First-principles data

With hybrid DFT (HSE06), we obtain for Si dangling bond (Ge, O, Si back bonds) near the interface in HfO2/SiO2/Si0.5Ge0.5(001) strained to match Si (0.4 Å inside Si0.5Ge0.5 from its lower (001) interface with SiO2 (interface 4)) (remark: one site in one model; this method failed its lab check on Si and SiC) a vertical charge transition level above the Si0.5Ge0.5 VBM (charge 0 → -1) of 1.03 eV, an E_rel (q: 0 → -1, after the vertical transition) of 0.53 eV, a vertical charge transition level above the Si0.5Ge0.5 VBM (charge -1 → 0) of -0.05 eV, an E_rel (q: -1 → 0, after the vertical transition) of 0.56 eV and a ΔQ between the relaxed geometries of charge states 0 and -1 of 3.8 amu^½ Å.
With r2SCAN+rVV10, we obtain for H2 adsorbed on bare Mo(110) (1.12 nm² cell) a dipole moment change per cell upon adsorption (positive end outward = positive) of 0.07 e Å, a work function change ΔΦ on adsorption of -0.13 eV, a ZPE correction to the adsorption energy of 0.08 eV and a harmonic entropy change of adsorption, ΔS_ads(250 °C, 1 bar) of -106 J/(mol K).
With r2SCAN + Landauer transport, we obtain for the Σ19 (532)[-111] symmetric tilt grain boundary in CsCl-type IrAl (remark: this method missed its lab check on pure metals' clean boundaries; may not be converged) an areal resistance of 6.48 fΩ m², an average probability of electron reflection of 66.8 % and a specific Landauer conductance (per unit area) of 0.1032 ×10¹⁵ S/m².
With DFT (r2SCAN), we obtain for a Zn atom (bonded to 4 O; 2.65 Å from the defect) at an O vacancy holding one H (charge -1; as H on metal; the missing O was bonded to 1 Ga and 2 Zn; nearest metals Zn at 1.6 Å, Ga at 1.6 Å, Zn at 2.2 Å, Zn at 2.6 Å and In at 3.3 Å) in amorphous In-Ga-Zn oxide (In:Ga:Zn = 2:1:1) (remark: not checked against measurements; a learned potential made the glass; the structure isn't a minimum in HSE06; it may ionize in a larger cell; metals trap two of the electrons, and in HSE06 such forms are almost never as stable as charge +1; without the cell's charged background, about 0.2 eV higher per unit of positive charge; with the core hole its sign may differ) an initial-state Zn 1s binding energy relative to the average for zinc in the defect-free film of -0.10 eV and an initial-state ΔBE(Zn 1s) vs. the same atom without the defect of 0.20 eV.
Calculations on a C atom (bonded to H and 2 C; one of 5 alike) of intact adsorbed aniline on bare, unpassivated (10-10) GaN (at a coverage of 1.01/nm²) with r2SCAN ΔSCF on r2SCAN+rVV10 geometries (remark: not checked against measurements) yield a core-level C 1s binding-energy shift (relative to C bonded to H and 2 C in gaseous aniline, 1.39 and 1.40 Å from its heavy neighbours) of 0.36 eV, an initial-state part of the C 1s shift (relative to C bonded to H and 2 C in gaseous aniline, 1.39 and 1.40 Å from its heavy neighbours) of 1.69 eV and a final-state (screening) part of the C 1s shift (relative to C bonded to H and 2 C in gaseous aniline, 1.39 and 1.40 Å from its heavy neighbours) of -1.33 eV.
Calculations on a top Hf atom (originally bonded to 6 F) carrying 1 py (py = pyridine) on HfF4 in amorphous form (in-plane supercell area: 1.39 nm2) with r2SCAN+rVV10 (remark: one site of one small amorphous model) yield a Bader atomic charge of Hf of 2.87 e, a total Bader charge on the ligands of 0.16 e, an outward movement of the Hf atom of 0.01 Å, a shortest Hf–surface bond length of 2.10 Å and a number of surface atoms still bonded to the Hf atom of 4.
Calculations on a native O interstitial in low quartz (silica) (overall spin moment 0 μB when the defect charge is 0, 1 μB when it is -1) with hybrid DFT (HSE06) (remark: a lower electronic state was found; from an extrapolated curve; such barriers missed their lab check, and real ones can be far lower) yield an E_b,n (classical, CC diagram, q = 0 before capture) of 0.28 eV, a ΔE_b for e⁻ capture (Marcus), initial charge state 0 of 0.08 eV and a nonradiative hole capture barrier in the Marcus approximation, charge state -1 before capture of 0.03 eV.
Calculations on Sb substituting for Cu at the Σ5 (210)[001] symmetric tilt grain boundary in fcc Cu (one Sb atom per 0.14 nm² of boundary, pulled along its normal at 0 K with the lateral lattice held, 30-site bicrystal 3.6 Å across at its narrowest with boundaries 12 Å apart) with RPBE (remark: not checked against measurements; usually a few % past an instability) yield an ideal tensile strength (maximum normal stress) of 11.1 GPa.
With r2SCAN + a Boltzmann size-effect model, we obtain for rock-salt tin monophosphide (single-crystalline, (110) top surface, in-plane current with I ⟂ [1-10], specularity parameter p = 0 at all surfaces) (remark: not checked against measurements; its bulk resistivity comes from a calculation that missed its lab check) an electrical resistivity as a 5 nm thin film at 295 K of 14.9 μΩ-cm, an electrical resistivity as a 10 nm thin film at 295 K of 12.0 μΩ-cm and an electrical resistivity as a 20 nm thin film at 295 K of 10.5 μΩ-cm.
With transition-state theory on rev-vdW-DF2//r2SCAN+rVV10, we obtain for Mo(CO)6 adsorbed on a full inhibitor layer of butanoic acid (bound by nPrCOOH + OH* → C4H7O2* + H2O; 4.5 per nm²), less one molecule per cell, on amorphous Al2O3 with 7.2 OH/nm² (1.11 nm² periodic slab model) (remark: not checked against measurements; one patch of a glass that a learned potential made; the reference layer relaxed to a lower form; the slab has a lower form; with estimated vibrations) an Arrhenius parameter E_a of molecular desorption at 250 °C of 0.54 eV, a log10 of the molecular desorption rate constant in s⁻¹ at 150 °C of 10.0, a log10 of the molecular desorption rate constant in s⁻¹ at 250 °C of 11.2 and a log10 of the molecular desorption rate constant in s⁻¹ at 350 °C of 12.0.
Calculations on a Si dangling bond (backed by three Si, a centre of the Pb family) with added F near the interface of Si4O5N2 on Si(001) (0.9 Å into the Si from interface 1) with DFT (r2SCAN) (remark: one site in one model; shallow levels aren't counted; a lower structure may be missing) yield an equilibrium charge state for any Fermi level position in the Si gap of 0.00 e.
Calculations on Hf(NO3)4 adsorbed on bare Co(0001) (0.84 nm² cell) with r2SCAN+rVV10 (remark: a lower, reacted state exists) yield a minimum interatomic distance between N of the adsorbed molecule and Co of the substrate surface of 1.99 Å, a minimum interatomic distance between O of the adsorbed molecule and Co of the substrate surface of 2.00 Å, a maximum adsorption-induced N–O bond stretching in the molecule of 20 % and a sum of the Bader net atomic charges over the adsorbed molecule of -1.49 e.
Calculations on the aqueous oxidation of the Si-H bond of Si(OSiH3)3-H (a cluster model of silicon's native oxide) by peracetic acid with HF (3 additional explicit water molecules, 1 M preassociated etchant, stepwise oxidation) with LC-ωPBE-D3(BJ)/SMD//B3LYP-D4 (remark: this method missed its lab check) yield a G(reactant complex) − G(separated reactants) at 25 °C of 29.8 kJ/mol, a Gibbs energy of the addition intermediate at 25 °C measured from the isolated reactants of 73.8 kJ/mol, a Gibbs energy of the second transition state relative to the separated reactants (H-O forms, Si-H breaks, O-O breaks and 2 H transfers, 25 °C) of 127.1 kJ/mol and a ΔG_PC relative to isolated reactants (T = 25 °C) of -434.0 kJ/mol.
Calculations on a single W adatom on one layer of pseudomorphic W on Ta(110) with transition-state theory on r2SCAN+rVV10 (remark: not checked against measurements; the added element's arrangement is assumed) yield a single-path hopping rate in the most favourable direction at 25 °C of 1.6e-08 s⁻¹, a single-path hopping rate in the most favourable direction at 100 °C of 0.00019 s⁻¹, a single-path hopping rate in the most favourable direction at 250 °C of 8.2 s⁻¹ and a single-path hopping rate in the most favourable direction at 400 °C of 3000 s⁻¹.
Calculations on the reaction In(SiCl3)Cl2(g) + e⁻ → In(SiCl3)Cl⁺(g) + Cl⁻(g) + e⁻ with r2SCAN-D4//ωB97X-D3(BJ) (remark: not checked against measurements) yield a 0 K thermochemical threshold energy of 7.31 eV.
With r2SCAN+rVV10//rev-vdW-DF2, we obtain for SiHCl2 on the Si-terminated PtSi(011) surface (axes b < a < c) (remark: the same calculation in rev-vdW-DF2 missed its lab check) a ΔE_f (vs. HCl(g), SiH4(g), H2(g)) of -2.85 eV.
With CCSD(T)//ωB97X-D3(BJ), we obtain for the gas-phase dissociative ionization e⁻ + VBr → V + Br⁺ + 2 e⁻ (remark: not checked against measurements; includes a large, rough spin-orbit shift; a ground state's spin is unsure) a 0 K thermochemical threshold energy of 15.23 eV.
Calculations on a vacancy on the In sublattice in cubic indium phosphide (F-43m) (overall spin moment 2 μB when the defect charge is -1, 1 μB when it is -2) with HSE06 + one-dimensional multiphonon theory (remark: the same atoms are lower as another defect; the spin is unsure; the carrier changes its orbital on the way; from an extrapolated curve; such values missed their lab check badly, and real capture can be far faster) yield a direct NMP electron capture cross section, 300 K, charge state -1 of 1.1e-17 cm², a direct NMP electron capture cross section, 150 K, charge state -1 of 2.6e-18 cm², a direct NMP electron capture cross section, 450 K, charge state -1 of 1.7e-17 cm², a nonradiative electron capture coefficient at 300 K, direct multiphonon emission, for a center initially in charge state -1 of 4.5e-10 cm³/s and a local Arrhenius activation energy of the electron-capture cross-section σ_n at about 300 K, trap charge -1 before capture of 0.04 eV.
With HSE06 ΔSCF on r2SCAN+rVV10 geometries, we obtain for a Cl atom (bonded to Si of the surface; one of 2 alike) of reacted SOCl2 (split into OS (on Si) and 2 × Cl (on Si)) on adsorbate-free Si(100) with buckled Si-Si dimers in a p(2×2) arrangement (at a coverage of 0.85/nm²) (remark: not checked against measurements; other products may be lower) a Cl 2p3/2 core-level shift (CLS) from the line of Cl bound to S in gas-phase SOCl2 of -2.59 eV.
With rev-vdW-DF2, we obtain for surface-bound N(CH3)2 on aluminum-terminated RuAl(100) a minimum bond length from adsorbed-species nitrogen to surface aluminum of 2.10 Å, a length of the longest C-H bond within the adsorbed species of 1.11 Å and an adsorbate C–N bond length of 1.47 Å.
With r2SCAN ΔSCF on r2SCAN+rVV10 geometries, we obtain for a C atom (in CH3In; bonded to 3 H and In) of reacted InMe3 (split into CH3In (on Ru) and 2 × CH3 (on Ru)) on Ru(0001) with a quarter monolayer of atomic oxygen adsorbed at hcp hollows in a (2×2) arrangement (at a coverage of 0.99/nm²) (remark: its lab check passed, but had no case like this; other products may be lower) a C 1s core-level binding energy (CLBE, Fermi-level reference, aligned to one measured peak) of 283.76 eV.
With PBEsol on r2SCAN+rVV10 geometries, we obtain for a free-standing Hf0.5Zr0.5O2 slab (parent phase: polar orthorhombic Pca21, orientation: (001), cation layers: 8) (spontaneous polarization along c, Hf and Zr on alternating atomic planes, 1 F⁻ per 26 Å² added at the positive surface with an equal number of O exchanged for F at the negative one) (remark: not checked against measurements) a surface energy per unit area (mean of both faces, relative to the crystal and free HF and H2O at 0 K) of 1.03 J m⁻², an E_form referenced to monoclinic P21/c bulk and free molecular HF and H2O at 0 K of 268.4 meV per cation, a ΔE_bulk of the parent phase relative to the m-phase (P21/c) of 55.8 meV per cation and a difference in vacuum energy level, positively poled face minus negatively poled face of -0.75 eV.
Calculations on normal Al-O bond near the interface of a-Al2O3 on a-InGa3Zn2O8 (0.1 Å into the amorphous InGa3Zn2O8 from interface 1, total charge 0, reaction: among the atoms of Al-O + H2, a step that breaks In-O and H-H and forms In-H, Zn-O and O-H) with DFT (r2SCAN) (remark: one path at one site in one model; not checked against measurements) yield a relative energy of the initial state (zero: separated neutral site and H2 gas molecule) of 1.25 eV and an energy change from the isolated neutral site and gaseous H2 to the final state of 2.17 eV.
With TASK, we obtain for interstitial H near the interface of Si3N4 on the polar faces of GaN (N-face GaN(000-1)/a-Si3N4 interface 2, 1.8 Å inside the Si3N4, first shell of 1 N for defect charge +1 and 1 Si for -1) (remark: one site in one model; the H stays a proton, with its electrons on the stack's own atoms; its depth differs with its charge; the same calculation in HSE06 missed its lab check) an effective U for charge state 0 of -1.16 eV.